| Formula | Space group | Theory | VB spin splitting [meV] | Linear-in-k valence-band spin-splitting parameter [eV Å] | Spin splitting of the conduction band [meV] | Conduction-band spin-splitting coefficient α [eV Å] |
|---|---|---|---|---|---|---|
| AgK5O2Cl2 | #65 | r2SCAN + SOC | 0.00 | 0.00 | 0.00 | 0.00 |